DFT results

We ran r2SCAN-D4//ωB97X-D3(BJ) on the gas-phase EI fragmentation pathway ZrH₃(SH) + e⁻ → ZrH₂(SH) + H⁺ + 2e⁻ (remark: not checked against measurements) and found that its thermochemical reaction threshold ΔE(0 K) is 16.56 eV.

When Br⁻ production by DEA to gas-phase SrBr₂ with SrBr as the neutral fragment is calculated with ωB97M-V//ωB97X-D3(BJ) (remark: not checked against measurements), the thermochemical reaction threshold ΔE(0 K) is 1.10 eV.

We ran CCSD(T)//ωB97X-D3(BJ) on the gas-phase dissociative ionization e⁻ + SiCl3(NH3) → SiCl3⁺ + NH3 + 2 e⁻ (remark: not checked against measurements) and found that its thermochemical reaction threshold ΔE(0 K) is 8.09 eV.

When the gas-phase dissociative electron attachment e⁻ + SiH3CH2SiH2Me → SiH3CHSiH2CH3⁻ + H (parent molecule: 1,3-disilabutane) is calculated with ωB97M-V//ωB97X-D3(BJ) (remark: not checked against measurements), the thermochemical reaction threshold ΔE(0 K) is 2.40 eV.

We ran B2GP-PLYP-D3(BJ)//ωB97X-D3(BJ) on the gas-phase dissociative electron attachment e⁻ + S(OH)(OiPr) → S(OiPr)⁻ + OH (remark: not checked against measurements) and found that its thermochemical reaction threshold ΔE(0 K) is 1.41 eV.

We ran B2GP-PLYP-D3(BJ)//ωB97X-D3(BJ) on the gas-phase EI fragmentation pathway ZrF(OH)₂ + e⁻ → Zr(OH)₂ + F⁺ + 2e⁻ (remark: not checked against measurements; a ground state's spin is unsure) and found that its thermochemical reaction threshold ΔE(0 K) is 24.34 eV.

When the gas-phase dissociative ionization e⁻ + Ru(allyl)I → Ru(allyl)⁺ + I + 2 e⁻ is calculated with r2SCAN-D4//ωB97X-D3(BJ) (remark: not checked against measurements), the thermochemical reaction threshold ΔE(0 K) is 9.73 eV.

When dissociative electron ionisation of isolated AsH₂(CF₃) (products: AsH₂, CF₃⁺, 2 e⁻) is calculated with ωB97M-V//ωB97X-D3(BJ) (remark: not checked against measurements), the thermochemical reaction threshold ΔE(0 K) is 11.67 eV.

When the gas-phase ion-pair formation e⁻ + SnH(vinyl) → SnH⁺ + C2H3⁻ + e⁻ is calculated with CCSD(T)//ωB97X-D3(BJ) (remark: not checked against measurements), the thermochemical reaction threshold ΔE(0 K) is 9.37 eV.

When the gas-phase ion-pair formation e⁻ + SbHMe2 → SbMe2⁺ + H⁻ + e⁻ is calculated with PBE0-D3(BJ)//ωB97X-D3(BJ) (remark: not checked against measurements), the thermochemical reaction threshold ΔE(0 K) is 9.64 eV.

We ran PBE0-D3(BJ)//ωB97X-D3(BJ) on the gas-phase ion-pair formation e⁻ + TiF4(OMe2) → TiF3(OMe2)⁺ + F⁻ + e⁻ (remark: not checked against measurements) and found that its thermochemical reaction threshold ΔE(0 K) is 9.02 eV.

When the gas-phase dissociative ionization e⁻ + SnCl2(NEt2) → SnCl(NEt2)⁺ + Cl + 2 e⁻ is calculated with B2GP-PLYP-D3(BJ)//ωB97X-D3(BJ) (remark: not checked against measurements), the thermochemical reaction threshold ΔE(0 K) is 9.81 eV.

We ran B2GP-PLYP-D3(BJ)//ωB97X-D3(BJ) on the gas-phase dissociative ionization e⁻ + Rh(NH2)(chd) → Rh(NH2)⁺ + chd + 2 e⁻ (chd: 1,3-cyclohexadiene) (remark: not checked against measurements) and found that its thermochemical reaction threshold ΔE(0 K) is 10.95 eV.

When the gas-phase ion-pair formation e⁻ + SnH3(NHtBu) → SnH3⁻ + NHtBu⁺ (rearranged) + e⁻ is calculated with ωB97M-V//ωB97X-D3(BJ) (remark: not checked against measurements), the thermochemical reaction threshold ΔE(0 K) is 5.93 eV.

When the gas-phase dissociative ionization e⁻ + GaCl3(NHMe2) → GaCl2(NHMe2)⁺ + Cl + 2 e⁻ is calculated with r2SCAN-D4//ωB97X-D3(BJ) (remark: not checked against measurements), the thermochemical reaction threshold ΔE(0 K) is 10.94 eV.

When the gas-phase dissociative electron attachment e⁻ + Sn(vinyl) → Sn + C2H3⁻ is calculated with PBE0-D3(BJ)//ωB97X-D3(BJ) (remark: not checked against measurements; an atom's spin-orbit lowering may be too small), the thermochemical reaction threshold ΔE(0 K) is 2.09 eV.

When the gas-phase DI process e⁻ + CH₂FCH₂ → 2e⁻ + CH₂F⁺ + CH₂ (parent molecule: 2-fluoroethyl radical) is calculated with ωB97M-V//ωB97X-D3(BJ) (remark: not checked against measurements), the thermochemical reaction threshold ΔE(0 K) is 13.25 eV.

We ran PBE0-D3(BJ)//ωB97X-D3(BJ) on the gas-phase dissociative electron attachment e⁻ + SeH(SH) → SeH + SH⁻ (remark: not checked against measurements) and found that its thermochemical reaction threshold ΔE(0 K) is 0.21 eV.

We ran CCSD(T)//ωB97X-D3(BJ) on the gas-phase dissociative electron attachment e⁻ + Se(iPr)2 → Se(iPr)⁻ + iPr (remark: not checked against measurements) and found that its thermochemical reaction threshold ΔE(0 K) is 0.71 eV.

When the gas-phase ion-pair formation e⁻ + SiEt2Cl → SiEt2⁺ + Cl⁻ + e⁻ is calculated with r2SCAN-D4//ωB97X-D3(BJ) (remark: not checked against measurements), the thermochemical reaction threshold ΔE(0 K) is 7.77 eV.

When the gas-phase dissociative electron attachment e⁻ + P(SH)3 → P(SH)2⁻ + SH is calculated with CCSD(T)//ωB97X-D3(BJ) (remark: not checked against measurements), the thermochemical reaction threshold ΔE(0 K) is 0.84 eV.

We ran B2GP-PLYP-D3(BJ)//ωB97X-D3(BJ) on the gas-phase EI fragmentation pathway SnOCl₂ + e⁻ → SnCl₂ + O⁺ + 2e⁻ (remark: not checked against measurements) and found that its thermochemical reaction threshold ΔE(0 K) is 15.91 eV.

We ran B2GP-PLYP-D3(BJ)//ωB97X-D3(BJ) on the gas-phase dissociative ionization e⁻ + tBuCHO → tBu⁺ + HCO + 2 e⁻ (parent molecule: 2,2-dimethylpropanal) (remark: this method's mean absolute error is over its lab check's limit) and found that its thermochemical reaction threshold ΔE(0 K) is 10.02 eV.

When the gas-phase dissociative ionization e⁻ + GeCl3(SMe) → GeCl3⁺ + SMe + 2 e⁻ is calculated with ωB97M-V//ωB97X-D3(BJ) (remark: not checked against measurements), the thermochemical reaction threshold ΔE(0 K) is 11.51 eV.